4H-SiC in P6_3mc, No. 186, (Be_Si–N_C) defect complex, 4H polytype, charge 0, spin 1/2, on the hexagonal site of C and the hexagonal site of Si, about Cs symmetry, nucleus: Si with 4 C at 1.86 to 1.89 Å, 1.86 Å from the atom with the most spin; HSE06 hybrid DFT; ∫(ρ↑ − ρ↓) dV over the atom's Voronoi cell: 0.001 electrons; spin-up minus spin-down s occupation in the atom's PAW sphere: -0.003 electrons; p-projected spin magnetization within the atom's PAW sphere: -0.007 electrons; atomic d spin population ρd (PAW sphere): 0.008 electrons
monoclinic HfO2, (La_Hf–Y_Hf) defect complex, charge -1, spin 1/2, about C1 symmetry, nucleus: La with 7 O at 2.24 to 2.44 Å, part of the defect, 2.3 Å from the atom with the most spin; HSE06 hybrid DFT (remark: this charge is never the stable one); ∫(ρ↑ − ρ↓) dV over the atom's Voronoi cell: 0.033 electrons; spin-up minus spin-down s occupation in the atom's PAW sphere: 0.004 electrons; p-projected spin magnetization within the atom's PAW sphere: 0.021 electrons; atomic d spin population ρd (PAW sphere): 0.006 electrons; f component of the site's PAW-sphere spin magnetisation: 0.004 electrons
HfZrO4 in Pc, Y on Hf's site next to Y on Zr's site, polar orthorhombic phase, Hf and Zr in alternate (001) planes, charge -1, spin 1/2, about C1 symmetry, nucleus: Y with 7 O at 2.20 to 2.34 Å, part of the defect, 3.9 Å from the atom with the most spin; DD-PBE0 on HSE06 geometries (remark: this charge is never the stable one); ∫(ρ↑ − ρ↓) dV over the atom's Voronoi cell: 0.000 electrons